Calculated properties

Formula & Space group & System & Method & Remark & Quadrupole coupling eQVzz/h of ⁷⁵As [MHz] & Net spin on the atom (in its Voronoi cell) [electrons] \\
\hline
zinc-blende GaAs & F-43m & Si on As's site next to a vacancy of As, charge +1, spin 1/2, about Cs symmetry, nucleus: As with 4 Ga at 2.45 to 2.48 Å, 2.46 Å from the atom with the most spin, mean of 2 alike & r²SCAN on HSE06 geometries & this charge is never the stable one & 27.0 & 0.040 \\